According to transition-state theory on r2SCAN+rVV10 (no better than guessing on published processes), the initial uptake of tetrakis(ethylmethylamido)hafnium with no inhibitor on amorphous Si3N4 with 4.3 NH2/nm² and 4.3 NH/nm² vs amorphous SiO2 with 4.1 OH/nm² (precursor at 10 Pa) (remark: this method missed its lab check on sticking probabilities; first steps on ideal surfaces, not a film's selectivity; one patch of a glass that a learned potential made; the slab has a lower form; this approach missed its lab check on selectivity; uptake on SiO2 may be too high) has a log10 of the uptake rate on Si3N4 over that on SiO2 (150 °C) of -0.3, a log10 of the uptake rate on Si3N4 over that on SiO2 (250 °C) of -1.7 and a log10 of the uptake rate on Si3N4 over that on SiO2 (350 °C) of -2.8.
According to HSE06 (relaxed in HSE06) + transition-state theory with r2SCAN prefactors, interstitial H in amorphous In-Ga-Zn oxide (In:Ga:Zn = 1:3:2) (168-atom sample no. 2) (remark: a learned potential made the glass; the activation energy is too high, to judge by measurements) has a log10 of the defect's diffusivity in cm²/s (charge +1, at 100 °C) of -19.2, a log10 of the defect's diffusivity in cm²/s (charge +1, at 200 °C) of -15.3, a log10 of the defect's diffusivity in cm²/s (charge +1, at 300 °C) of -12.7 and a log10 of the defect's diffusivity in cm²/s (charge +1, at 400 °C) of -11.0.
According to harmonic transition-state theory on r2SCAN+rVV10//rev-vdW-DF2, acac(ads) + NH3(ads) → Hacac(ads) + NH2(ads) on Rh(111) (Hacac: acetylacetone (enol), acac: acetylacetonate) (remark: the same calculation in rev-vdW-DF2 missed its lab check on barriers; the slab's lower magnetic state isn't used) has a log10 of the forward rate constant in s⁻¹ (200 °C, per site at unit coverages) of 2.7, a log10 of the forward rate constant in s⁻¹ (300 °C, per site at unit coverages) of 4.4, a log10 of the forward rate constant in s⁻¹ (400 °C, per site at unit coverages) of 5.5 and a log10 of the backward rate constant in s⁻¹ (300 °C, per site at unit coverages) of 7.6.
At the r2SCAN ΔSCF level, an O atom (of a hydroxyl; neighbours Ga at 1.89 Å (which has 4 O), Ga at 2.05 Å (5 O); H at 1.008 Å; 1.01 Å from the defect) at interstitial H (charge -1; as a hydroxyl; nearest metals Ga at 2.3 Å, Ga at 2.5 Å, Ga at 2.6 Å, Zn at 3.1 Å and Zn at 3.1 Å) in amorphous Ga-Zn mixed oxide with a molar Ga-to-Zn ratio of 1:2 (remark: a learned potential made the glass; metals trap two of the electrons, and in HSE06 such forms are almost never as stable as charge +1; without the cell's charged background, about 0.2 eV higher per unit of positive charge) shows a core-level O 1s binding-energy shift (relative to its element's mean in the defect-free film) of 1.28 eV.